First-principles data

At the DD-PBE0 on HSE06 geometries level, Sn$_{\mathrm{Zr}}$ in monoclinic zirconium(IV) oxide in P2$_{1}$/c (charge +1, spin 1/2, about C1 symmetry, nucleus: Zr with 7 O at 2.05 to 2.27 Å, 2.27 Å from the atom with the most spin) (remark: the isotropic part is numerically unsure by about 3 MHz; the isotropic part lacks core polarization) shows an a$_{iso}$(⁹¹Zr) of 7.72 MHz.
According to PBEsol on HSE06 geometries, V$_{\mathrm{Zr}}$ in monoclinic HfZrO$_{4}$ (hafnium zirconate) in Pc (polar orthorhombic phase, Hf and Zr in alternate (001) planes, charge -3, spin 1/2, about C1 symmetry, nucleus: Zr with 7 O at 2.01 to 2.28 Å, 2.13 Å from the atom with the most spin) (remark: this charge is never the stable one; the isotropic part is numerically unsure by about 3 MHz; the isotropic part lacks core polarization) has an a$_{iso}$(⁹¹Zr) of 9.34 MHz.
According to DFT-HSE06, Zr$_{\mathrm{Hf}}$ in m-hafnium(IV) oxide (charge -1, spin 1/2, about C1 symmetry, nucleus: Zr with 7 O at 2.11 to 2.30 Å, part of the defect and with the most spin) (remark: hardly checked against measurements for such a metal; much of the isotropic part may be the PAW potential's error; the isotropic part is numerically unsure by about 3 MHz; the orbital term is left out, and may be large; the isotropic part lacks core polarization) has an a$_{iso}$(⁹¹Zr) of 78.7 MHz.